compound, symmetry, system, theory, remark, result
ordered Sr₁.₅Ca₀.₅Zn, P4/mmm, -, r2SCAN+SOC, -, ΔE_f -0.12 eV per atom
SrHg2InBi, C2/m, -, r2SCAN meta-GGA, -, ΔE_f -0.40 eV per atom
Cs₄Ag₂PBi, Amm2, "neutral cesium self-interstitial, supercell size: 32 atoms, reference: pure elements", AM05, doubtful: it includes the strain energy of another functional's geometry, E_form 1.81 eV
Nb3Ru4Ga, R-3m, -, DFT-LDA, -, DOS near E_F (about ±0.4 eV) 0.854 states/eV per atom